Computed values

Formula, Symmetry, System, Method, Result
trigonal Lu2O2S (lutetium oxysulphide), "P-3m1, No. 164", -, PBEsol, "frequency of the lowest Γ-point optical mode (negative values denote imaginary frequencies) 102.6 1/cm; relative permittivity εr (electronic contribution, averaged over directions) 5.425; static refractive index n(0) averaged over directions 2.329; ne − no -0.029"
rhombohedral K2LaTlI6, "R3, No. 146", -, PBEsol, "frequency of the lowest Γ-point optical mode (negative values denote imaginary frequencies) 24.12 1/cm; relative permittivity εr (electronic contribution, averaged over directions) 3.840; static refractive index n(0) averaged over directions 1.960; ne − no 0.004"
orthorhombic AuRhF4, "Cmmm, No. 65", -, r2SCAN+D3(BJ), frequency of the lowest Γ-point optical mode (negative values denote imaginary frequencies) -106.4 1/cm
Fe2Al3Ga, C2, +0.5% biaxial strain in the (001) plane, CHGNet 0.3.0 (machine-learned potential), frequency of the lowest Γ-point optical mode (negative values denote imaginary frequencies) 58.48 1/cm
tetragonal HfTaAg, "P4/nmm, No. 129", -, HSE06, frequency of the lowest Γ-point optical mode (negative values denote imaginary frequencies) 72.05 1/cm
WAs2, P6422, on the lattice of TaAs2, PET-OMat-S (machine-learned potential), frequency of the lowest Γ-point optical mode (negative values denote imaginary frequencies) -28.43 1/cm
tetragonal Y2ZnAlC, "P4/mmm, No. 123", -, PET-OMat-S (machine-learned potential), frequency of the lowest Γ-point optical mode (negative values denote imaginary frequencies) -87.59 1/cm
tetragonal ZrNi2Si2, "I4/mmm, No. 139", -, r2SCAN, frequency of the lowest Γ-point optical mode (negative values denote imaginary frequencies) 168.7 1/cm
skippenite (Bi2Se2Te), "R-3m, No. 166", (0001) plane strained biaxially by +0.75%, r2SCAN+D3(BJ), frequency of the lowest Γ-point optical mode (negative values denote imaginary frequencies) 41.69 1/cm
trigonal LaScNi2Sn2, "P-3m1, No. 164", at p = 1 GPa, HISS, frequency of the lowest Γ-point optical mode (negative values denote imaginary frequencies) 96.20 1/cm
rhombohedral BaTa2As2O11, "R-3m, No. 166", (11-20) plane strained biaxially by +2.4%, PBEsol, "frequency of the lowest Γ-point optical mode (negative values denote imaginary frequencies) -75.93 1/cm; relative permittivity εr (electronic contribution, averaged over directions) 3.896; static refractive index n(0) averaged over directions 1.974"
rhombohedral SrTaN2, "R-3m, No. 166", with the lattice vectors of CaTaN2, PBEsol, frequency of the lowest Γ-point optical mode (negative values denote imaginary frequencies) 144.0 1/cm